DFT results

r2SCAN+rVV10 on rescaled rev-vdW-DF2 geometries gives a subsurface Cl interstitial in CoSi(100) (Co/Si termination) (energetically most favourable site 2.15–4.3 Å into the slab, at 1.3 Cl atoms per square nanometre) (remark: the same calculation in rev-vdW-DF2 missed its lab check on pure metals; the slab may have a lower magnetic state; metastable, as a structure with a displaced host atom lies over 1 eV lower) an energy relative to Cl on the surface of 10.50 eV.